First-principles data

| formula | case | theory | remark | result |
|---|---|---|---|---|
| low-density non-crystalline InGaZnO₄ (mass density 5.53 g/cm³) | O atom (bonded to 3 In; 3.49 Å from the defect) at an O vacancy (charge 0; the missing O was bonded to 2 In and 2 Ga; nearest metals Ga at 1.7 Å, In at 1.8 Å, In at 2.4 Å, Ga at 2.5 Å and In at 3.3 Å) | LAK on r²SCAN geometries | such values missed their lab check; a learned potential made the glass; the sign means little, as η is near 1 | ¹⁷O NMR quadrupolar coupling parameter C_Q 4.46 MHz |
| amorphous In-Ga-Zn-O (In:Ga:Zn = 1:1:2) | O atom (bonded to 1 In and 3 Zn; 3.43 Å from the defect) at interstitial H (charge -1; as a hydroxyl; nearest metals Ga at 2.3 Å, Zn at 2.4 Å, Zn at 2.5 Å, Zn at 2.5 Å and In at 3.1 Å) | r2SCAN | such values missed their lab check; a learned potential made the glass; it may ionize in a larger cell; metals trap two of the electrons, and in HSE06 such forms are almost never as stable as charge +1 | ¹⁷O NMR quadrupolar coupling parameter C_Q -2.04 MHz; asymmetry parameter of the nuclear quadrupole interaction 0.89 |
| amorphous In-Ga-Zn oxide (In:Ga:Zn = 3:1:2) | O atom (bonded to 3 In and 1 Zn; 3.07 Å from the defect) (the 3rd highest in coupling of 3 such) at interstitial H (charge -1; as a hydroxyl; nearest metals Zn at 2.3 Å, Zn at 2.5 Å, In at 2.6 Å, In at 2.6 Å and In at 2.9 Å) | HSE06 on r²SCAN geometries | such values missed their lab check; a learned potential made the glass; it may ionize in a larger cell; metals trap two of the electrons, and in HSE06 such forms are almost never as stable as charge +1 | ¹⁷O NMR quadrupolar coupling parameter C_Q -2.39 MHz |
| amorphous In-Ga-Zn-O (In:Ga:Zn = 1:3:2) | O atom (bonded to 2 Ga and 2 Zn; 3.59 Å from the defect) at an O vacancy (charge +2; the missing O was bonded to 1 In and 3 Ga; nearest metals Ga at 2.2 Å, In at 2.3 Å, Ga at 2.5 Å, Ga at 2.6 Å and Ga at 3.0 Å) | r2SCAN | such values missed their lab check; a learned potential made the glass | ¹⁷O NMR quadrupolar coupling parameter C_Q 3.72 MHz; asymmetry parameter of the nuclear quadrupole interaction 0.15 |
| In-Zn-O in the amorphous phase (In:Zn at. ratio 1:1) | O atom (bonded to 4 In; 2.89 Å from the defect) at an O vacancy holding two H (charge +2; as one H on metal and a hydroxyl; the missing O was bonded to 4 In; nearest metals In at 2.0 Å, In at 2.1 Å, In at 2.4 Å, In at 2.6 Å and In at 3.5 Å) | LAK on r²SCAN geometries | such values missed their lab check; a learned potential made the glass; the sign means little, as η is near 1 | ¹⁷O NMR quadrupolar coupling parameter C_Q 1.16 MHz |
| amorphous In-Ga-Zn-O (In:Ga:Zn = 2:1:2) | O atom (bonded to 1 In and 2 Zn; 3.34 Å from the defect) at an O vacancy (charge 0; the missing O was bonded to 1 In, 1 Ga and 1 Zn; nearest metals Ga at 1.5 Å, Zn at 1.6 Å, In at 2.2 Å, Zn at 3.3 Å and Zn at 3.4 Å) | r2SCAN | such values missed their lab check; a learned potential made the glass | ¹⁷O NMR quadrupolar coupling parameter C_Q 3.42 MHz; asymmetry parameter of the nuclear quadrupole interaction 0.42 |